First-principles data

Crystal; Symmetry; Case; Theory; Result
Zn₄GeSi₃As₈; P4̄, No. 81; -; MACE-MPA-0+D3(BJ) (machine-learned potential); "C44 42.89 GPa; Poisson's ratio (Voigt–Reuss–Hill average) 0.327; speed of sound (longitudinal, polycrystalline) 4.895 km s⁻¹; polycrystalline transverse sound velocity 2.485 km s⁻¹; elastic Debye temperature θD 296.9 K"
TiWO₅; Pm, No. 6; under biaxial strain of -1% in the (001) plane; PET-OMat-S (machine-learned potential); V/N 12 Å3/atom
MgZn4O5; C2/m; +2.25% uniaxial strain along [001]; rigid-ion Morse (force field); "strain energy 4.265 meV atom⁻¹; applied uniaxial stress (σ > 0 for tension) 6.711 GPa"
ordered Sn₀.₅Si₀.₅C; Pmm2, No. 25; -; GGA-PBEsol; "electronic density of states near the Fermi level (within about 0.2 eV) 0.342 states/eV per atom; mean carrier speed at the Fermi energy 6.869 10⁵ m/s"
MoSiC₂; P3m1, No. 156; +1.5% uniaxial strain parallel to [0001]; SCAN; "electronic density of states near the Fermi level (within about 0.2 eV) 0.273 states/eV per atom; mean carrier speed at the Fermi energy 3.824 10⁵ m/s"
LiPt₇; Fm3̄m, No. 225; under uniaxial strain of +1.6% in the [110] direction, other dimensions fixed; r²SCAN; "⟨dNN⟩ 2.758 Å; shortest Li nearest-neighbour distance 2.758 Å; d_max from Li to its first coordination shell 2.802 Å"
K₃Cl₂Br; P3̄m1, No. 164; -; GW (G0W0@PBE); calculated Eg (direct) 7.314 eV
HfZrTiN₃; Imm2, No. 44; +0.8% uniaxial strain parallel to [100]; r²SCAN; "d_max from Zr to its first coordination shell 2.301 Å; average transverse strain -0.198 %"